Simulation summary

r2SCAN predicts that AuCsF$_3$ (space group C2/m, no. 12) has a mean Bader basin volume (Cs) of 36.4 Å³, a mean Bader basin volume (Au) of 21.2 Å³ and a mean Bader basin volume (F) of 15.6 Å³.
r2SCAN predicts that Er$_3$O$_2$F$_5$ (space group Pnma, no. 62) has a mean Bader basin volume (Er) of 12.1 Å³, a mean Bader basin volume (O) of 12.6 Å³ and a mean Bader basin volume (F) of 12.5 Å³.
r2SCAN gives IrNi$_3$ (space group Pm$\bar{3}$m, no. 221) a mean Bader basin volume (Ni) of 10.1 Å³ and a mean Bader basin volume (Ir) of 16.2 Å³.
r2SCAN gives Nb5Fe6Al (space group Immm) a mean Bader basin volume (Nb) of 14.4 Å³, a mean Bader basin volume (Fe) of 14.8 Å³ and a mean Bader basin volume (Al) of 9.2 Å³.
r2SCAN+rVV10 gives SnAgLaSe$_3$ (space group P2$_1$/m, no. 11) a mean Bader basin volume (Ag) of 19.5 Å³, a mean Bader basin volume (La) of 22.2 Å³, a mean Bader basin volume (Sn) of 23.1 Å³ and a mean Bader basin volume (Se) of 31.9 Å³.
r2SCAN gives BiPd$_{15}$Sc$_4$ (space group P4/mmm, no. 123) a mean Bader basin volume (Sc) of 9.9 Å³, a mean Bader basin volume (Pd) of 17.4 Å³ and a mean Bader basin volume (Bi) of 18.3 Å³.
r2SCAN predicts that Ga$_9$Ru$_3$Dy$_2$ (space group Cmcm, no. 63) has a mean Bader basin volume (Dy) of 16.3 Å³, a mean Bader basin volume (Ru) of 19.6 Å³ and a mean Bader basin volume (Ga) of 15.5 Å³.
r2SCAN gives SnAlPd$_2$La (space group P4/nmm, no. 129) a mean Bader basin volume (La) of 22.6 Å³, a mean Bader basin volume (Pd) of 25.8 Å³, a mean Bader basin volume (Al) of 9.4 Å³ and a mean Bader basin volume (Sn) of 22.5 Å³.
r2SCAN predicts that In$_6$NiCa (space group P4/mmm, no. 123) has a mean Bader basin volume (Ca) of 16.9 Å³, a mean Bader basin volume (Ni) of 16.4 Å³ and a mean Bader basin volume (In) of 26.8 Å³.
r2SCAN+U gives Mn$_2$Zn$_3$O$_7$ (space group Cmc2$_1$, no. 36) a mean Bader basin volume (Zn) of 8.8 Å³, a mean Bader basin volume (Mn) of 6.7 Å³ and a mean Bader basin volume (O) of 10.7 Å³.
r2SCAN gives BaPd(NO$_2$)$_4$·H$_2$O (space group P2$_1$/c, no. 14) a mean Bader basin volume (Ba) of 24.0 Å³, a mean Bader basin volume (Pd) of 17.6 Å³, a mean Bader basin volume (N) of 7.9 Å³, a mean Bader basin volume (H) of 2.4 Å³ and a mean Bader basin volume (O) of 15.6 Å³.
r2SCAN+U gives AlGaCoO$_4$ (space group P4$_1$, no. 76) a mean Bader basin volume (Co) of 8.6 Å³, a mean Bader basin volume (Ga) of 8.7 Å³, a mean Bader basin volume (Al) of 3.2 Å³ and a mean Bader basin volume (O) of 12.0 Å³.